First-principles data

Mn2FeMoO6 (R3, No. 146) by r2SCAN+U => calculated band gap 0.45 eV
La2Tc3O9 (P-3c1, No. 165), element: Tc by PBEsol+U+V => mean U by linear response 4.95 eV, mean V to the ligands by linear response 1.15 eV, d share of the valence-band top by PBEsol+U+V 35 %